Calculated properties

LaPd8 [#139] by DFT (r2SCAN) -> minimum Pd–Pd interatomic distance 2.74 angstrom, minimum La–Pd interatomic distance 2.91 angstrom
Ba2SmOsO6 [#225] by DFT (r2SCAN) -> O NQCC (absolute value) 2.73 MHz, highest ν_NQR(O) 0.819 MHz
WMo14Al [#123] by DFT (r2SCAN) -> principal component of the electric field gradient at the tungsten site -3.24 ×10²¹ V/m², EFG asymmetry (W) 0.00, principal component of the electric field gradient at the aluminum site -0.06 ×10²¹ V/m², EFG asymmetry (Al) 0.00, Al NQCC (absolute value) 0.230 MHz, highest ν_NQR(Al) 0.069 MHz
EuRhIrSi2 [#119] by DFT (r2SCAN) -> density of states at the Fermi energy including spin-orbit interaction 0.63 per eV per atom
V3MoS6 [P6322] by hybrid DFT (HSE06) -> computed minimum direct energy gap 0.71 eV
CeBi2Cu2O4S2 [#139] by DFT (r2SCAN) -> formation enthalpy -1.56 eV per atom
Rb3Li3Sb2 [#166] by r²SCAN+rVV10 -> principal component of the electric field gradient at the lithium site -0.37 ×10²¹ V/m², EFG asymmetry (Li) 0.06, Li NQCC (absolute value) 0.359 MHz, highest ν_NQR(Li) 0.179 MHz, principal component of the electric field gradient at the antimony site -1.30 ×10²¹ V/m², EFG asymmetry (Sb) 0.00
La4CoPt [#15] by DFT (r2SCAN) -> DOS at EF 0.92 per eV per atom